DFT results

## wurtzite zinc oxide in P6₃mc, no. 186, Oᵢ defect, charge +1, spin 1/2, about C1 symmetry, nucleus: Zn with 4 O at 1.91 to 2.07 Å, 2.07 Å from the atom with the most spin, mean of 2 alike
HSE06 results
remark: the isotropic part lacks core polarization
⁶⁷Zn A-tensor principal value closest to zero: -4.15 MHz
⁶⁷Zn HFC tensor eigenvalue of intermediate magnitude: -8.07 MHz
zinc-67 hyperfine interaction along the principal axis of strongest coupling: -9.10 MHz

## fragmentation of surface-bound Al(CH₃)₃ into Al(CH₃)₂ and CH₃ adsorbates on Al-terminated θ-CuAl₂(001) after preadsorption of 6.8 × 10¹⁴ CH₃/cm², 1.46 nm² cell
optB88-vdW//rev-vdW-DF2 results
remark: the same calculation in rev-vdW-DF2 missed its lab check on clean surfaces' barriers; the surface itself rearranges; the layer rearranges into a higher form than its reference, and a lower one may exist
energy barrier for the surface reaction from the adsorbed initial state: 1.19 eV
transition-state energy relative to the separately adsorbed products: 0.46 eV
TS energy vs. gas-phase reactant: 0.54 eV

## non-crystalline In–Ga–Zn oxide with [In]:[Ga]:[Zn] = 2:1:2, 28 Zn atoms, defect-free, quenched sample 2
LAK on r²SCAN geometries results
remark: such values missed their lab check; a learned potential made the glass
avg. ⁶⁷Zn QCC magnitude (C_Q, all sites): 21.8 MHz
average absolute nuclear quadrupole coupling constant (C_Q) of ⁶⁷Zn for the 22 sites with 4-fold oxygen coordination: 23.3 MHz
average absolute nuclear quadrupole coupling constant (C_Q) of ⁶⁷Zn for the 6 sites with 5-fold oxygen coordination: 16.4 MHz

## B(OH)₂-OSi(OH)₃ + OH⁻ reaction in water (B–O cleavage, borosilicate glass cluster model), 3 further explicit waters, etchant at 1 mol/L, associative path
ωB97M-V/SMD//B3LYP-D4 results
remark: this method missed its lab check
ΔG‡(25 °C, largest rise from reactants or any earlier minimum): 44.3 kJ mol⁻¹
log10 of the per-bond transition state theory rate in s⁻¹ at 25 °C in 1 M etchant: 5.0

## ion-pair dissociation of gaseous Ti(OH) into Ti⁺ and OH⁻ by electron impact
B2GP-PLYP-D3(BJ)//ωB97X-D3(BJ) results
remark: not checked against measurements; a ground state's spin is unsure
thermochemical threshold at 0 K: 9.43 eV

## wurtzite AlN with O on 6.25% of the anion sites and compensating vacancies on 2.08% of the cation sites, stress-free, Al47N45O3 cell, uniform polarization reversal through the layered hexagonal structure
LDA results
c-axis spontaneous polarization, half the polarization change on switching: 131.7 μC/cm²

## a 6-atom Ir cluster on Cu(111), lowest form found, unreacted with the surface
r²SCAN+rVV10 results
remark: this method missed its lab check; a larger cell may hold a lower, longer shape
cluster binding energy per atom vs. separated adatoms on the surface (positive = bound): 1.80 eV
energy per atom relative to the bulk metal: 1.59 eV
binding energy per atom relative to free atoms (positive = bound): 5.99 eV
ΔE of fission into supported clusters of size 4 and 2: 2.99 eV
ΔE of fission into supported clusters of size 3 and 3: 3.84 eV

## tetragonal (P42/nmc) Hf0.5Zr0.5O2 with Lu on 18.8% of the cation sites and compensating vacancies on 4.69% of the O sites, stress-free, one quasi-random Hf13Zr13Lu6O61 cell
HSE06 on r²SCAN+rVV10 geometries results
remark: not checked against measurements; the polar phase is strongly distorted; nearer to cubic than to tetragonal
highest occupied electronic level measured from that of the polar Pca2_1 structure, with energies lined up at the anions: 0.00 eV
CBO with respect to the polar Pca21 phase, aligned at the anions: 0.62 eV